{"formula": "Sc3Bi5O12", "sg": "I-43m", "xc": "r²SCAN", "shear modulus [GPa]": 27, "Young's modulus [GPa]": 72}
{"formula": "LiNaB12C2", "sg": "Imma", "xc": "r²SCAN", "shear modulus [GPa]": 222, "Young's modulus [GPa]": 468}
{"formula": "RbSrLaP2O8", "sg": "P64", "xc": "r²SCAN", "shear modulus [GPa]": 44, "Young's modulus [GPa]": 113}
{"formula": "Al2NiFe", "sg": "P4/mmm", "xc": "r²SCAN", "shear modulus [GPa]": 102, "Young's modulus [GPa]": 245}
{"formula": "Zr3EuC2N2", "sg": "R-3m", "xc": "r²SCAN", "shear modulus [GPa]": 150, "Young's modulus [GPa]": 362}
{"formula": "KBa7Ni9Ru3Zn4GeAs15", "sg": "Pmm2", "xc": "r²SCAN", "shear modulus [GPa]": 27, "Young's modulus [GPa]": 71}
{"formula": "AlZnMgAgTe4", "sg": "I-4", "xc": "r²SCAN", "shear modulus [GPa]": 18, "Young's modulus [GPa]": 47}
{"formula": "VCaO2", "sg": "R-3m", "xc": "r2SCAN+U", "shear modulus [GPa]": 98, "Young's modulus [GPa]": 240}
{"formula": "Pb2TeO6", "sg": "P312", "xc": "r2SCAN+rVV10", "shear modulus [GPa]": 37, "Young's modulus [GPa]": 98}
{"formula": "NaAl7Ge", "sg": "P4/nmm", "xc": "r2SCAN+rVV10", "shear modulus [GPa]": 33, "Young's modulus [GPa]": 84}
{"formula": "Cd12Hg5GeSe6S12", "sg": "Cm", "xc": "r2SCAN+rVV10", "shear modulus [GPa]": 14, "Young's modulus [GPa]": 40}
{"formula": "MgTiPt6", "sg": "Fm-3m", "xc": "r²SCAN", "shear modulus [GPa]": 105, "Young's modulus [GPa]": 275}
{"formula": "AlCo4Fe", "sg": "C2/m", "xc": "r²SCAN", "shear modulus [GPa]": 102, "Young's modulus [GPa]": 258}
{"formula": "SnZnHgCuLi3SiS8", "sg": "P2", "xc": "r²SCAN", "shear modulus [GPa]": 21, "Young's modulus [GPa]": 56}
{"formula": "Re2OsI9", "sg": "P21/m", "xc": "r2SCAN+rVV10", "shear modulus [GPa]": 8, "Young's modulus [GPa]": 21}
{"formula": "Y2ON", "sg": "R-3m", "xc": "r²SCAN", "shear modulus [GPa]": 111, "Young's modulus [GPa]": 272}
{"formula": "double perovskite MnMgLa2O6", "xc": "r2SCAN+U", "shear modulus [GPa]": 90, "Young's modulus [GPa]": 227}
{"formula": "ScAlB2O6", "sg": "R-3", "xc": "r²SCAN", "shear modulus [GPa]": 112, "Young's modulus [GPa]": 284}
{"formula": "CrFe3As4", "sg": "P-42m", "xc": "r²SCAN", "shear modulus [GPa]": 9, "Young's modulus [GPa]": 23}
{"formula": "Zr2ScC2O2", "sg": "R-3m", "xc": "r²SCAN", "shear modulus [GPa]": 91, "Young's modulus [GPa]": 237}
{"formula": "Au3CuTh2", "sg": "P6/mmm", "xc": "r²SCAN", "shear modulus [GPa]": 34, "Young's modulus [GPa]": 92}
{"formula": "PdTe4", "sg": "Pmna", "xc": "r2SCAN+rVV10", "shear modulus [GPa]": 11, "Young's modulus [GPa]": 31}
{"formula": "ZnCu2Pt", "sg": "P4/mmm", "xc": "r²SCAN", "shear modulus [GPa]": 73, "Young's modulus [GPa]": 192}
{"formula": "Pt5YAs", "sg": "P4/mmm", "xc": "r²SCAN", "shear modulus [GPa]": 57, "Young's modulus [GPa]": 157}
{"formula": "GaIn2CsSb2Te2", "sg": "I-4m2", "xc": "r2SCAN+rVV10", "shear modulus [GPa]": 18, "Young's modulus [GPa]": 45}
{"formula": "Mg15ScLi2Ge9", "sg": "F222", "xc": "r²SCAN", "shear modulus [GPa]": 39, "Young's modulus [GPa]": 94}
{"formula": "GaPdBa2O2", "sg": "P4/nmm", "xc": "r²SCAN", "shear modulus [GPa]": 37, "Young's modulus [GPa]": 97}
{"formula": "MgRh3Ge2", "sg": "Pnma", "xc": "r²SCAN", "shear modulus [GPa]": 45, "Young's modulus [GPa]": 120}
{"formula": "LiSr2Co8Al6Si2", "sg": "P4/mmm", "xc": "r²SCAN", "shear modulus [GPa]": 53, "Young's modulus [GPa]": 120}
{"formula": "vysotskite (palladium(II) sulfide)", "sg": "P42/m", "xc": "r²SCAN", "shear modulus [GPa]": 36, "Young's modulus [GPa]": 98}
{"formula": "V9Te8", "sg": "P1", "xc": "r2SCAN+rVV10", "shear modulus [GPa]": 31, "Young's modulus [GPa]": 78}
{"formula": "Ru2ZnSi", "sg": "Fm-3m", "xc": "r²SCAN", "shear modulus [GPa]": 107, "Young's modulus [GPa]": 281}